First-principles data

low-density amorphous InGaZnO4 (4.75 g/cm³), O atom (bonded to 3 In and 1 Zn; to 3 In without the defect; 2.59 Å from the defect) at an O vacancy holding one H (charge -1; as H on metal; the missing O was bonded to 2 In and 1 Ga; nearest metals Ga at 1.8 Å, In at 2.2 Å, Zn at 2.7 Å, Ga at 3.0 Å and In at 3.2 Å) / HSE06 on r2SCAN geometries (remark: such values missed their lab check; a learned potential made the glass; it may ionize in a larger cell; metals trap two of the electrons, and in HSE06 such forms are almost never as stable as charge +1) / quadrupole coupling C_Q of ¹⁷O -4.77 MHz